Simulation summary

According to HSE06 on r²SCAN geometries, an O atom (bonded to 1 In, 1 Ga and 1 Zn; 3.34 Å from the defect) at interstitial H (charge +1; as a hydroxyl; nearest metals Zn at 2.6 Å, Zn at 2.6 Å and In at 3.1 Å) in a-InGaZnO4 at a low density of 4.75 g/cm³ (remark: such values missed their lab check; a learned potential made the glass) has a ¹⁷O NMR quadrupolar coupling parameter C_Q of 4.25 MHz.